Calculated properties

- SiO2(101) (α-cristobalite, 4.9 single silanols/nm²), band of the Hf-O stretch of OH bonded to Hf (mixed with the bend of OH bonded to Hf; the 3rd highest in wavenumber of 3 such; 2 modes per cell) at the reacting site before the step Hf-O-H* + GaMe3 → Hf-O-GaMe2* + CH4 (earlier: HfCl4 binds at O-H and loses Cl as HCl, then H2O replaces the grafted group's Cl with OH, releasing HCl (three times)), 1.6 nm² surface cell: rev-vdW-DF2 (remark: not checked against measurements) absolute IR intensity A per cell (E-field perpendicular to the surface) 6.2 km/mol